Calculated properties

Crystal & Space group & Theory & Result \\
\hline
tetragonal YV₂Co₂ & I4/mmm, no. 139 & DFT (r2SCAN) & occupation n_4d per Y atom 2.2; centre of gravity of the occupied Y 4d states with respect to the Fermi energy -2.29 eV; occupation n_3d per V atom 4.0; centre of gravity of the occupied V 3d states with respect to the Fermi energy -2.14 eV; occupation n_3d per Co atom 7.9; centre of gravity of the occupied Co 3d states with respect to the Fermi energy -2.46 eV \\
U2Pt2Sn & P42/mnm & DFT (r2SCAN) & density of states at the Fermi level with spin-orbit coupling 0.93 per eV per atom \\
LiBaCu2P2 & P-3m1 & DFT (r2SCAN) & occupation n_5p per Ba atom 6.0; centre of gravity of the occupied Ba 5p states with respect to the Fermi energy -13.28 eV; occupation n_3d per Cu atom 9.7; centre of gravity of the occupied Cu 3d states with respect to the Fermi energy -3.05 eV; occupation n_3p per P atom 4.5; centre of gravity of the occupied P 3p states with respect to the Fermi energy -2.93 eV \\
orthorhombic NiPt & Pmmm, no. 47 & DFT (r2SCAN) & NN Ni–Ni separation 2.51 Å; NN Pt–Pt separation 2.57 Å; NN Ni–Pt separation 2.64 Å \\